With rev-vdW-DF2, we obtain for the transition state for diffusion of O into the Ru(10-10) surface (the most weakly bound atom of an adsorbed layer of 4.3 O atoms/nm² (3 per cell), with the others left on the surface, between its most stable site on the surface and that up to 2.15 Å deep) (remark: rough, as the saddle is mainly a motion of other atoms; the saddle leads to a state with another adatom moved) a vibrational wavenumber of O in the frozen host (lower of two modes normal to the path) of 312 cm^-1 and a frozen-host vibration frequency of the oxygen atom for the harder of its two modes transverse to the path of 562 cm^-1.
With r2SCAN meta-GGA, we obtain for a Cl–vacancy defect pair (ClO–VCu) in Cu<sub>2</sub>O [Pn-3m, No. 224] (defect charge of 0) (remark: such values missed their lab check, which had only other elements) an initial-state Cu 2p core-level binding-energy shift relative to the perfect crystal, averaged over 3 atoms 2.5 Å from the defect center of 0.22 eV, an initial-state Cu 2p core-level binding-energy shift relative to the perfect crystal, averaged over 6 atoms 3.2 Å from the defect center of -0.08 eV, an initial-state Cu 2p core-level binding-energy shift relative to the perfect crystal, averaged over 2 atoms 3.4 Å from the defect center of -0.16 eV, an initial-state ΔBE(Cu 2p) vs. defect-free crystal (single atom at r = 3.5 Å from defect center) of -0.14 eV and an initial-state Cu 2p core-level binding-energy shift relative to the perfect crystal, averaged over 3 atoms 4.6 Å from the defect center of 0.17 eV.
With r2SCAN on HSE06 geometries, we obtain for a Lu–Si defect pair (LuHf–SiHf) in monoclinic HfO<sub>2</sub> (q = 0, S = 1/2, approximately C1 symmetry) (remark: a lower, rearranged state exists) a total net spin on hafnium atoms of -0.02 electrons, a total net spin on lutetium atoms of 0.00 electrons, a total net spin on oxygen atoms of 1.02 electrons and a total net spin on silicon atoms of -0.01 electrons.
Calculations on O<sub>2</sub>* → 2 O* on PF<sub>3</sub>-precovered Rh(111) (3.0 PF<sub>3</sub>/nm²) (periodic surface cell of 1.01 square nanometres) with harmonic transition-state theory on RPBE//rev-vdW-DF2 yield a log10(k<sub>1</sub>/s⁻¹), forward step, T = 200 °C of 12.2, a log10(k<sub>1</sub>/s⁻¹), forward step, T = 300 °C of 12.4, a log10(k<sub>1</sub>/s⁻¹), forward step, T = 400 °C of 12.5 and a log10(k<sub>rev</sub>/s⁻¹) at 300 °C, per site at unit coverages of -9.1.
With r2SCAN meta-GGA, we obtain for a perfect crystal of C11b MoSi2 (uniaxial tensile strain perpendicular to (103) at 0 K, no Poisson contraction or shear, minimal cell precluding slip, positive in tension) a normal component of stress at 18% extension of 40.5 GPa, a normal component of stress at 18.75% extension of 40.3 GPa, a normal component of stress at 19.5% extension of 39.9 GPa, a normal component of stress at 21% extension of 38.9 GPa, a normal component of stress at 24% extension of 36.3 GPa and a normal component of stress at 27% extension of 33.4 GPa.
With LAK with a full core hole on r2SCAN geometries, we obtain for an O atom (of a hydroxyl; neighbours Ga at 1.87 Å (which has 4 O), Ga at 1.91 Å (4 O); H at 1.009 Å; 1.01 Å from the defect) at interstitial H (charge +1; as a hydroxyl; nearest metals Ga at 2.4 Å, Ga at 2.5 Å, Ga at 2.5 Å, Zn at 3.0 Å and Ga at 3.1 Å) in amorphous Ga-Zn oxide (Ga:Zn = 5:1) (remark: such values missed their lab check; a learned potential made the glass) an O K-edge XANES onset shift (same atom, with defect minus without) of 2.41 eV and an O K-edge XAS spectral centroid relative to that of the same atom in the absence of the defect of 1.20 eV.
With HSE06-D3(BJ)//r2SCAN+rVV10, we obtain for the ligand transfer O* + POCl3 → O-POCl2* + Cl*, which hands Cl to a top Si atom (originally bonded to 4 O) on amorphous SiO<sub>2</sub> with 1.4 free OH per nm² (in-plane supercell area: 1.45 nm2) (remark: not checked against measurements; a lower path may exist; one patch of a glass that a learned potential made; the site is in a strained three-membered ring; the surface is metastable, as it has a lower form) a barrier height measured from the adsorbed state of 2.38 eV, a transition state energy with respect to the separated reactants of 1.41 eV, an E<sub>b</sub>,rev of 3.57 eV and an overall barrier (largest rise from any state to a later one) of 2.38 eV.
Calculations on a vacancy of S in 2H-WS2 [P63/mmc] (net spin 0 μB at charge 0 and 1 μB at charge -1) with DD-r2SCAN + one-dimensional multiphonon theory with HSE06 coupling (remark: from an extrapolated curve; other routes probably dominate; such values missed their lab check badly, and real capture can be far faster) yield an electron capture cross section by direct multiphonon emission at 300 K for the defect in charge state 0 of 6.4e-19 cm².
With r2SCAN + harmonic transition-state theory, we obtain for a Ga dangling bond (backed by three N) near the interface of SiO2 on the polar faces of Al0.25Ga0.75N (0.6 Å into the Al0.25Ga0.75N from interface 1, the metal face, (0001), of Al0.25Ga0.75N against SiO2, total charge 0, reaction: Ga-H + H′2 → Ga-H′ + HH′) (remark: one path at one site in one model; more than one step, with one saddle converged; only H's modes are counted, with one too many at the saddle; no tunnelling; not checked against measurements) a forward H/D kinetic isotope effect at 125 °C of 1.7, a forward H/D kinetic isotope effect at 400 °C of 1.5, a k<sub>r</sub>,H/k<sub>r</sub>,D at 125 °C of 1.7 and a k<sub>r</sub>,H/k<sub>r</sub>,D at 400 °C of 1.5.
Calculations on MoO<sub>3</sub> adsorbed on Mo(111) (periodic surface cell of 1.2 square nanometres) with rev-vdW-DF2 (remark: not checked against measurements) yield an integral adsorption energy per adsorbate at 0.8 nm⁻² (negative if bound) of -7.74 eV, an integral adsorption energy per adsorbate at 1.7 nm⁻² (negative if bound) of -7.69 eV, an integral adsorption energy per adsorbate at 2.5 nm⁻² (negative if bound) of -7.57 eV, an integral adsorption energy per adsorbate at 3.3 nm⁻² (negative if bound) of -7.26 eV and an integral adsorption energy per adsorbate at 4.2 nm⁻² (negative if bound) of -6.81 eV.
With RPBE//rev-vdW-DF2, we obtain for Ni(CH3C(O)CHC(CH2)O)(acac) adsorbed on Al-terminated Ni2Al3(10-11) (acac: acetylacetonate) (remark: the same calculation in rev-vdW-DF2 missed its lab check) a ΔE<sub>form</sub> (ref. Ni(s), CH<sub>4</sub>(g), H<sub>2</sub>O(g), H<sub>2</sub>(g)) of 9.91 eV.
Calculations on a Zn atom (bonded to 4 O; 2.86 Å from the defect) at an O vacancy (charge 0; the missing O was bonded to 1 Ga and 2 Zn; nearest metals Zn at 1.3 Å, Ga at 1.6 Å, Ga at 2.8 Å, Zn at 2.9 Å and Zn at 3.4 Å) in a-InGaZnO (In:Ga:Zn = 1:3:6) with HSE06 on r2SCAN geometries (remark: such values missed their lab check; a learned potential made the glass) yield a C_Q (e²qQ/h) of ⁶⁷Zn of -21.0 MHz.
Calculations on an ordered monolayer of the alcohol C4H10O (R-OH → RO* + ½ H2, R = butyl) on clean Al(111) single-crystal surface (molecules packed at 4.15 per nm², 2 to a cell) with optB88-vdW on rev-vdW-DF2 geometries (remark: not checked against measurements; noisy by about 0.05 eV) yield a bare-substrate work function of 4.21 eV.
Calculations on the gas-phase oxidative addition Ir(EtCp) + SiHCl3 → IrH(SiCl3)(EtCp) with ωB97X-D3(BJ) yield an Ir partial charge in the first reactant (Hirshfeld scheme) of 0.04 e, a separation between the Si and H atoms of the second reactant's reacting bond of 1.47 Å, a BO_Mayer(Si–H) of the reacting bond in reactant 2 of 0.94 and a net atomic charge of Si in the second reactant from Hirshfeld analysis of 0.35 e.
Calculations on the mean spectrum of 8 random O atoms in a-InGaZnO (In:Ga:Zn = 3:1:2) (defect-free, melt-quenched sample 7, broadened by 1 eV, energy scale aligned to the experimental peak of ZnO) with r2SCAN with half a core hole (remark: not checked against measurements; a learned potential made the glass) yield a peak absorption cross section at the oxygen K edge (1st peak out of 2) of 0.94 Mb and an absolute height of the 2nd of 2 peaks in the oxygen K-edge absorption spectrum of 0.94 Mb.
Calculations on interstitial H near the interface of Al2O3 on Ge(001) (2.2 Å into the Ge from interface 2, the lower (001) face of Ge against Al2O3, bonded to 1 O at charge +1, bonded to 1 Ge at charge -1) with HSE06 hybrid DFT (remark: one site in one model; one charge is only metastable; its depth differs with its charge; this method missed its lab check; includes rebonding) yield a ΔQ (+1/-1) of 12.0 amu^½ Å.
With HSE06 hybrid DFT, we obtain for one F atom replacing one O atom in amorphous In-Ga-Zn oxide (In:Ga:Zn atomic ratio 2:3:1) (O site, original bond lengths Ga–O 1.86 Å, Zn–O 2.05 Å, In–O 2.10 and 2.30 Å, E<sub>F</sub> at the CBM, referenced to ½F<sub>2</sub> and ½O<sub>2</sub>) (remark: a learned potential made the glass; not checked against measurements; one site in one model) a charged-state formation energy (q = +1) of -0.89 eV.
With r2SCAN+rVV10, we obtain for zinc-blende Al<sub>0.75</sub>Sc<sub>0.25</sub>N co-doped with 2.08% Si on the cation sublattice and 2.08% C on the anion sublattice (σ = 0, single SQS configuration, Al<sub>35</sub>Sc<sub>12</sub>SiCN<sub>47</sub>) an average QTAIM atomic charge of Al of 2.48 e, an average QTAIM atomic charge of Sc of 1.87 e, an average QTAIM atomic charge of Si of 3.05 e, an average QTAIM atomic charge of N of -2.33 e and an average QTAIM atomic charge of C of -2.99 e.
Calculations on randomly placed interstitial O atoms in CoSi [P213] (3.1 per 100 lattice sites, begun with parallel moments, atoms at rest, averaged over directions, two spin channels in parallel) with r2SCAN + Kubo-Greenwood on PBEsol geometries (remark: not checked against measurements; spin mixing could raise it; unreliable and perhaps mostly an artifact, as the method gives even the perfect crystal a sizable resistivity; the host has few or slow carriers, so it may be off severalfold; this functional tends to overestimate metals' moments) yield a ρ<sub>0</sub> of 605 μΩ cm and a ratio of residual resistivity ρ<sub>0</sub> to defect content of 190 μΩ cm per % of sites.
With rev-vdW-DF2, we obtain for the band of the O-H stretch of OH bonded to two Al (3 modes per cell) at the reacting site after the step O-H* + (O)2MoF4* → (O)3MoF3* + HF (earlier: MoF6 binds at O-H and loses F as HF, then the grafted group loses F as HF to another O-H) on hydroxyl-terminated α-Al<sub>2</sub>O<sub>3</sub>(0001) (15.3 μ-OH/nm²) (slab model with a cell area of 1.4 nm²) (remark: the product may have lower forms) a mean bond distance of the stretching bonds of 0.972 Å.
Calculations on the complex of ZrHF<sub>3</sub> with GeH<sub>3</sub>F formed when ZrF<sub>4</sub> and GeH<sub>4</sub> exchange ligands in the gas phase (in the singlet electronic state) with PW6B95-D3(BJ)//ωB97X-D3(BJ) (remark: not checked against measurements) yield an enthalpy change from the free reactants at 298 K of 107.5 kJ/mol.
Calculations on an ordered alloy with B on 1 of 8 N sites in TiN [Fm-3m] (neutral Ti8N7B cell of symmetry Fm-3m, in tension along [100], other stresses relaxed) with r2SCAN meta-GGA yield a ΔV/V<sub>0</sub> at 15% tensile strain of 10.0 %, a ΔV/V<sub>0</sub> at 17.5% tensile strain of 11.7 % and a ΔV/V<sub>0</sub> at 20% tensile strain of 13.4 %.
Calculations on an O atom (bonded to 3 Ga; 2.47 Å from the defect) at interstitial H (charge -1; as H on metal; nearest metals Ga at 1.6 Å, Zn at 1.8 Å, Ga at 2.8 Å, Ga at 2.9 Å and Ga at 3.0 Å) in a-InGaZnO (In:Ga:Zn = 1:4:1) with r2SCAN meta-GGA (remark: such values missed their lab check; a learned potential made the glass; usually not the lowest form at this charge) yield a ¹⁷O QCC (C_Q) of 6.91 MHz and a quadrupole asymmetry parameter η of 0.29.
Calculations on a layer of atomically adsorbed O on θ-CuAl<sub>2</sub>(101) terminated by both Al and Cu (periodic surface cell of 1.41 square nanometres) with r2SCAN+rVV10//rev-vdW-DF2 (remark: not checked against measurements; the surface itself rearranges; may be far too high, as forms that rebuild the surface were set aside; the thin slab's top layer has slid) yield an integral formation energy per adsorbate at 13.5 nm⁻², referred to gaseous O<sub>2</sub> of -4.50 eV.
Calculations on Y on Zr's site next to Y on Zr's site in monoclinic ZrO2 [P21/c] (in its lowest form at each charge) with DD-r2SCAN (remark: the pair may not be bound; its two charges lie on unlike sites or axes; not checked against measurements) yield a transition level ε(0/2-) measured from the VBM of 1.44 eV, a dε(0/-2)/dP, referenced to the VBM of 8 meV/GPa and a pressure coefficient of the (0/-2) transition level relative to the conduction band, as depth below the CBM of -6 meV/GPa.
With r2SCAN meta-GGA, we obtain for a B-on-S substitution (BS) in S<sub>3</sub>SeZn<sub>4</sub> [P-43m, No. 215] (ordered phase of the alloy) (remark: this charge state isn't settled) a boron Bader net charge at a total defect charge of +5 of 1.51 e, a boron Bader net charge at a total defect charge of +3 of 0.72 e, a boron Bader net charge at a total defect charge of 0 of -0.53 e, a boron Bader net charge at a total defect charge of -1 of -0.66 e and a boron Bader net charge at a total defect charge of -2 of -0.70 e.
With DD-r2SCAN, we obtain for a Ca–Cd defect pair (CaGa–CdGa) in GaN (total magnetic moment 0 μB for q = 0 and 1 μB for q = -1) (remark: the spin is unsure; may be a broken-symmetry spin state; such values missed their lab check) a vertical emission energy for radiative capture of an electron by the defect in charge state 0 of 2.35 eV and a vertical excitation energy from the VBM to the defect level, initial charge state 0 of 1.35 eV.
Calculations on the aqueous cleavage of the Ti-N bond of TiF3-NH2 (a cluster model of the oxidised surface of a nitride of Ti) by HF (3 further explicit waters, etchant at 1 mol/L, a path on which the metal first binds the new group) with LC-ωPBE-D3(BJ)/SMD//B3LYP-D4 (remark: this method missed its lab check; the metal has fewer neighbors than in many solids, so may react far more easily than its film; the metal may hold too few waters; ωB97M-V's barriers on metals are below measured ones) yield a Gibbs energy of activation at 25 °C taken as the largest increase from the reactants or any preceding minimum of 63.4 kJ/mol and a log10 of the Eyring rate constant per bond (s⁻¹) at 25 °C and 1 M etchant of 1.7.
With r2SCAN+rVV10, we obtain for the reaction Si2H6(g) + Cl* → SiH3* + SiH3Cl(g) (exchange with a surface group; the two bonds swap partners) at a surface Sn atom next to Ge on Cl-covered Ge(001)-2×1 (2.56 nm² cell) (remark: not checked against measurements) a ΔE‡ (from the adsorbed state) of 1.94 eV, an E<sub>TS</sub> relative to separated reactants of 1.61 eV, a reverse barrier from the adsorbed products of 2.37 eV and a max(E<sub>j</sub> − E<sub>i</sub>) over all states i and later states j of the reaction path, including the desorbed state of 1.94 eV.
Calculations on a Ti vacancy in a stack of amorphous HfO2 between TiN(001) electrodes (4.2 Å into the electrode, measured from interface 1, bonded to 6×N, 8.6×10¹³/cm²) with GGA-PBEsol (remark: one site in one model; only its sign was checked against measurements) yield an electron barrier shift (positive for an increase in effective work function) of -0.01 eV.
With PBE0-D3(BJ)//ωB97X-D3(BJ), we obtain for the post-reaction complex of the ligand exchange RuF₅ + GeH₄ → RuHF₄ + GeH₃F in the gas phase (spin multiplicity 4) (remark: not checked against measurements) an enthalpy change from the free reactants at 298 K of -191.7 kJ/mol.
Calculations on SiH<sub>2</sub>I<sub>2</sub> on hydroxylated β-phase Ga<sub>2</sub>O<sub>3</sub>(010), 5.8 terminal and 5.8 bridging OH per nm² (associative (non-dissociative) adsorption at 0.73 nm⁻²) with r2SCAN+rVV10 (remark: not checked against measurements; at best metastable, as a reacted form is lower in r2SCAN+rVV10) yield an adsorption energy E<sub>ads</sub> (negative = exothermic) of -0.69 eV.